HSE06 hybrid DFT run on zinc interstitial close to the amorphous Al2O3/amorphous InGa3Zn2O8 interface, 4.8 Å into the amorphous Al2O3 from interface 2, bonded to 4 O at charge +2 (remark: one site in one model; shallow levels aren't counted) finished: stable charge state q for any EF in the a-InGa3Zn2O8 gap = 2 e